Computed values

Calculations on the potassium gold hydride K3AuH2 (space group P21/m) with r²SCAN+rVV10 yield an electron DOS mass m_de of 1.0 m_0, an effective density of states at the conduction band edge at 300 K of 2.6e+19 per cm³, an energy distance from the lowest conduction band to the next of 0.00 eV, an effective mass of holes of 1.4 m_0, a hole density-of-states effective mass of 5.9 m_0 and a N_v at 300 K of 3.6e+20 per cm³.

Calculations on the lithium silver copper fluoride Li3Ag3CuF8 (space group C2/m) with r2SCAN yield an electron DOS mass m_de of 12 m_0, an effective density of states at the conduction band edge at 300 K of 1.1e+21 per cm³, an energy difference from the first conduction band to the next with the same spin of 0.36 eV, a hole density-of-states effective mass of 20 m_0, a N_v at 300 K of 2.2e+21 per cm³ and a valence-band separation E_v1 − E_v2 within the VBM spin channel of 0.62 eV.

Calculations on Li4FeN2 (space group P-1) with r2SCAN yield an electron DOS mass m_de of 3.9 m_0, an effective density of states at the conduction band edge at 300 K of 1.9e+20 per cm³, an energy difference from the first conduction band to the next with the same spin of 0.04 eV, an effective mass of holes of 4.9 m_0, a hole density-of-states effective mass of 4.0 m_0 and a N_v at 300 K of 2e+20 per cm³.

Calculations on Rb2OsBr5Cl (space group I4mm) with r²SCAN+rVV10 yield an electron DOS mass m_de of 8.5 m_0, an effective density of states at the conduction band edge at 300 K of 6.2e+20 per cm³, an energy difference from the first conduction band to the next with the same spin of 0.00 eV, an effective mass of holes of 2.1 m_0, a hole density-of-states effective mass of 3.2 m_0 and a N_v at 300 K of 1.4e+20 per cm³.

Calculations on the barium tungsten oxide Ba3W2O9 (space group R-3c) with r2SCAN yield an electron DOS mass m_de of 9.7 m_0, an effective density of states at the conduction band edge at 300 K of 7.6e+20 per cm³, an energy distance from the lowest conduction band to the next of 0.00 eV, an effective mass of holes of 5.1 m_0, a hole density-of-states effective mass of 4.7 m_0 and a N_v at 300 K of 2.6e+20 per cm³.

With r²SCAN+rVV10, we obtain for the barium antimonide BaSb (space group P-6m2) an electron DOS mass m_de of 0.38 m_0, an effective density of states at the conduction band edge at 300 K of 5.8e+18 per cm³, an energy distance from the lowest conduction band to the next of 2.22 eV, an effective mass of holes of 0.76 m_0, a hole density-of-states effective mass of 1.2 m_0 and a N_v at 300 K of 3.5e+19 per cm³.

Calculations on C6H10FNO4 (space group P-1) with r²SCAN+rVV10 yield an electron DOS mass m_de of 6.2 m_0, an effective density of states at the conduction band edge at 300 K of 3.9e+20 per cm³, an energy distance from the lowest conduction band to the next of 0.09 eV, an effective mass of holes of 17 m_0, a hole density-of-states effective mass of 15 m_0 and a N_v at 300 K of 1.5e+21 per cm³.

With r²SCAN+rVV10, we obtain for SnCl4·5H2O (space group C2/c) an electron DOS mass m_de of 0.87 m_0, an effective density of states at the conduction band edge at 300 K of 2e+19 per cm³, an energy distance from the lowest conduction band to the next of 0.52 eV, an effective mass of holes of 14 m_0, a hole density-of-states effective mass of 16 m_0 and a N_v at 300 K of 1.6e+21 per cm³.

With r²SCAN+rVV10, we obtain for Cs2ThBr4Cl2 (space group C2/m) an electron DOS mass m_de of 20 m_0, an effective density of states at the conduction band edge at 300 K of 2.2e+21 per cm³, an energy distance from the lowest conduction band to the next of 0.15 eV, an effective mass of holes of 1.7 m_0, a hole density-of-states effective mass of 3.3 m_0 and a N_v at 300 K of 1.5e+20 per cm³.

With r2SCAN, we obtain for the barium silver copper fluoride BaAg4Cu3F12 (space group Im-3) an electron DOS mass m_de of 7.4 m_0, an effective density of states at the conduction band edge at 300 K of 5.1e+20 per cm³, an energy difference from the first conduction band to the next with the same spin of 0.00 eV, an absolute energy difference between the majority- and minority-spin conduction band edges of 0.72 eV, an effective mass of holes of 2.6 m_0 and a hole density-of-states effective mass of 4.2 m_0.

With r²SCAN+U, we obtain for the sodium silver manganese chloride Na2AgMnCl5 (space group Cmc21) an electron DOS mass m_de of 0.45 m_0, an effective density of states at the conduction band edge at 300 K of 7.7e+18 per cm³, an energy difference from the first conduction band to the next with the same spin of 0.55 eV, an effective mass of holes of 5.5 m_0, a hole density-of-states effective mass of 6.6 m_0 and a N_v at 300 K of 4.3e+20 per cm³.

Calculations on C4H8N3O3P (space group P21) with r²SCAN+rVV10 yield an electron DOS mass m_de of 2.4 m_0, an effective density of states at the conduction band edge at 300 K of 9.2e+19 per cm³, an energy distance from the lowest conduction band to the next of 0.00 eV, an effective mass of holes of 4.0 m_0, a hole density-of-states effective mass of 4.4 m_0 and a N_v at 300 K of 2.3e+20 per cm³.

With r²SCAN+rVV10, we obtain for the rubidium gold oxide Rb5Au3O2 (space group Pbam) an electron DOS mass m_de of 1.7 m_0, an effective density of states at the conduction band edge at 300 K of 5.7e+19 per cm³, an energy distance from the lowest conduction band to the next of 0.00 eV, an effective mass of holes of 4.2 m_0, a hole density-of-states effective mass of 10 m_0 and a N_v at 300 K of 8.4e+20 per cm³.

With r²SCAN+rVV10, we obtain for RaAgTeF (space group P4/nmm) an electron DOS mass m_de of 0.24 m_0, an effective density of states at the conduction band edge at 300 K of 2.9e+18 per cm³, an energy distance from the lowest conduction band to the next of 0.30 eV, an effective mass of holes of 0.66 m_0, a hole density-of-states effective mass of 2.3 m_0 and a N_v at 300 K of 9e+19 per cm³.

Calculations on Mg2SiTe4 (space group Pnma) with r²SCAN+rVV10 yield an electron DOS mass m_de of 1.0 m_0, an effective density of states at the conduction band edge at 300 K of 2.6e+19 per cm³, an energy distance from the lowest conduction band to the next of 0.34 eV, an effective mass of holes of 0.74 m_0, a hole density-of-states effective mass of 0.74 m_0 and a N_v at 300 K of 1.6e+19 per cm³.

With r2SCAN, we obtain for layered perovskite Na2La2Ti3O10 an electron DOS mass m_de of 1.2 m_0, an effective density of states at the conduction band edge at 300 K of 3.3e+19 per cm³, an energy distance from the lowest conduction band to the next of 0.41 eV, an effective mass of holes of 3.2 m_0, a hole density-of-states effective mass of 7.0 m_0 and a N_v at 300 K of 4.7e+20 per cm³.

Calculations on the rubidium sodium cobalt fluoride Rb2NaCoF6 (space group Immm) with r²SCAN+U yield an electron DOS mass m_de of 16 m_0, an effective density of states at the conduction band edge at 300 K of 1.6e+21 per cm³, an energy difference from the first conduction band to the next with the same spin of 0.15 eV, an effective mass of holes of 26 m_0, a hole density-of-states effective mass of 18 m_0 and a N_v at 300 K of 2e+21 per cm³.

Calculations on PuO(OH) (space group P21/m) with r2SCAN yield an electron DOS mass m_de of 28 m_0, an effective density of states at the conduction band edge at 300 K of 3.7e+21 per cm³, an energy difference from the first conduction band to the next with the same spin of 0.02 eV, an effective mass of holes of 22 m_0, a hole density-of-states effective mass of 18 m_0 and a N_v at 300 K of 2e+21 per cm³.

With r²SCAN+rVV10, we obtain for CmH2Br (space group R-3m) an electron DOS mass m_de of 10 m_0, an effective density of states at the conduction band edge at 300 K of 7.9e+20 per cm³, an energy difference from the first conduction band to the next with the same spin of 0.01 eV, an effective mass of holes of 0.59 m_0, a hole density-of-states effective mass of 1.2 m_0 and a N_v at 300 K of 3.4e+19 per cm³.

Calculations on KCm2NbO6 (space group C2/m) with r2SCAN yield an electron DOS mass m_de of 5.2 m_0, an effective density of states at the conduction band edge at 300 K of 3e+20 per cm³, an energy difference from the first conduction band to the next with the same spin of 0.03 eV, an effective mass of holes of 5.0 m_0, a hole density-of-states effective mass of 6.4 m_0 and a N_v at 300 K of 4.1e+20 per cm³.

Calculations on the calcium cobalt aluminum oxide Ca2CoAlO5 (space group P1) with r²SCAN+U yield an electron DOS mass m_de of 2.0 m_0, an effective density of states at the conduction band edge at 300 K of 6.9e+19 per cm³, an energy difference from the first conduction band to the next with the same spin of 4.91 eV, an absolute energy difference between the majority- and minority-spin conduction band edges of 0.20 eV, an effective mass of holes of 1.3 m_0 and a hole density-of-states effective mass of 3.0 m_0.

Calculations on the gallium aluminum oxide GaAl7O12 (space group R-3) with r2SCAN yield an electron DOS mass m_de of 0.42 m_0, an effective density of states at the conduction band edge at 300 K of 6.9e+18 per cm³, an energy distance from the lowest conduction band to the next of 1.82 eV, an effective mass of holes of 4.2 m_0, a hole density-of-states effective mass of 10 m_0 and a N_v at 300 K of 8.2e+20 per cm³.

Calculations on Fe4(C2O4)(PO4)2·2H2O (space group P21/c) with r²SCAN+U+rVV10 yield an electron DOS mass m_de of 12 m_0, an effective density of states at the conduction band edge at 300 K of 1.1e+21 per cm³, an energy difference from the first conduction band to the next with the same spin of 0.00 eV, a hole density-of-states effective mass of 23 m_0, a N_v at 300 K of 2.7e+21 per cm³ and a valence-band separation E_v1 − E_v2 within the VBM spin channel of 0.00 eV.

Calculations on C5H3N2S2 (space group P21) with r²SCAN+rVV10 yield an electron DOS mass m_de of 5.8 m_0, an effective density of states at the conduction band edge at 300 K of 3.5e+20 per cm³, an energy difference from the first conduction band to the next with the same spin of 0.00 eV, an effective mass of holes of 1.6 m_0, a hole density-of-states effective mass of 3.1 m_0 and a N_v at 300 K of 1.4e+20 per cm³.